## N4IBr3Cl4 [P-1]
PET-OMat-S+D3(BJ) (machine-learned potential) results
Hill-averaged shear modulus G_H: 3.04 GPa
VRH-averaged elastic modulus E: 7.75 GPa
largest normal-mode wavenumber at the simulation cell's Brillouin-zone center: 2427 cm^-1
mixing enthalpy with respect to P-1 NBrCl and P-1 NICl: 0.688 meV per atom
Poisson's ratio (Voigt–Reuss–Hill average): 0.276

## Ru2Al3 [I4/mmm], under biaxial strain of -1.5% in the (110) plane
r2SCAN results
DOS within ~0.2 eV of E_F: 0.235 states/eV per atom
strain energy: 7.957 meV per atom
⟨σ_∥⟩ (tension positive): -6.552 GPa

## Sb2ScAlO6 [R3m], +1.5% shear strain between [1-100] and [0001]
r2SCAN results
total (electronic + ionic) dielectric constant: 13.0

## Cu2RhAl3 [Cmmm]
PET-OMat-S (machine-learned potential) results
formation energy per atom: -0.51 eV per atom

## H2AsPZrO6 [P3m1]
MACE-MPA-0+D3(BJ) (machine-learned potential) results
largest normal-mode wavenumber at the simulation cell's Brillouin-zone center: 2496 cm^-1

## Ru2NiAl3 [P-3m1]
WC results
DOS within ~0.2 eV of E_F: 0.239 states/eV per atom

## anatase (TiO2), under biaxial strain of -0.8% in the (001) plane
GFN1-xTB (tight binding) results
strain energy: 0.902 meV per atom
⟨σ_∥⟩ (tension positive): -1.770 GPa

## Mo3WS12 [P1]
PBEsol results
m_h* (harmonic average over directions): 1.017 mₑ

## β-SnTe, -2.25% strain along [001], no Poisson relaxation
r2SCAN results
strain energy: 7.702 meV per atom
uniaxial stress σ (positive in tension): -3.350 GPa

## AlTe [Fm-3m]
LDA results
atomic volume: 23.9 Å³/atom

## WCrSi2C4 [P3m1], cell parameters taken from WMoSi2C4
PBEsol+DMFT results
maximum long-time d-shell magnetic moment in the paramagnetic phase: 1.391 μB
largest instantaneous d-electron local moment: 2.320 μB
mass enhancement m*/m: 2.361

## zinc-blende BeSe [F-43m]
PBEsol results
atomic volume: 16.9 Å³/atom

## SrAu2Ga [R-3m]
PBEsol results
lowest q = 0 optical phonon frequency ν_opt (minus sign if imaginary): 60.43 cm^-1

## Cr4N [Cmmm]
HSE06 results
remark: doubtful: it relaxed to a cell whose proportions differ from the given one's by over 8%
DOS within ~0.2 eV of E_F: 0.665 states/eV per atom

## BaSrTlTaO6 [F-43m]
HSE06 results
remark: doubtful
m_h* (harmonic average over directions): 0.589 mₑ

## CuAgAl2Se2Te2 [P1]
PBEsol results
atomic volume: 25.3 Å³/atom

## cubic FeS2, at 10 GPa
HSE06 results
calculated band gap: 2.14 eV

## ZrSSe [P21/m]
LDA results
atomic volume: 22.6 Å³/atom

## ordered HfSe1.5Te0.5 [P3m1], -2.25% strain along [1-100], no Poisson relaxation
HSE06+D3(BJ) results
calculated band gap: 0.00 eV

## Li2SiS3 [Cmc2_1]
HSE06 results
calculated minimum direct band gap: 4.358 eV

## MgO, +2.25% strain along [111], no Poisson relaxation
HSE06+BSE results
refractive index n at 589 nm with electron-hole interaction: 1.858
experiment: unstrained MgO (periclase, Fm-3m): refractive index 1.735 (at 589 nm)

## HfSnO4 [Cmmm], at 2.5 GPa
HSE06 results
calculated band gap: 4.26 eV

## KAg2SbCl6 [R-3]
PBEsol results
bulk modulus B_0: 15 GPa

## Fr2YInI6 [Fm-3m]
HSE06 results
calculated minimum direct band gap: 3.282 eV

## Cd3SeTe2 [Immm]
PBEsol results
DOS within ~0.2 eV of E_F: 0.348 states/eV per atom

## ordered HgS0.4Te0.6 [Imm2]
r2SCAN results
formation energy per atom: -0.19 eV per atom

## MgInAlO4 [R3m], +2% uniaxial strain along [0001]
r²SCAN50 results
calculated minimum direct band gap: 7.822 eV

## Nb4Cr [R-3m]
r2SCAN results
remark: without LO-TO splitting
maximum zone-center phonon frequency (no LO-TO splitting): 230 cm^-1

## Ti6Ga2O [P-3m1]
LDA results
lowest q = 0 optical phonon frequency ν_opt (minus sign if imaginary): 42.73 cm^-1

## In3Ga2Al2As7 [I-4m2]
HISS results
atomic volume: 24.7 Å³/atom

## HfZrAsP [P-6m2]
PBEsol results
remark: without LO-TO splitting
maximum zone-center phonon frequency (no LO-TO splitting): 390 cm^-1

## ordered Ge0.125Si0.875 [I-42m], under biaxial strain of +3% in the (001) plane
r2SCAN results
atomic volume: 21.2 Å³/atom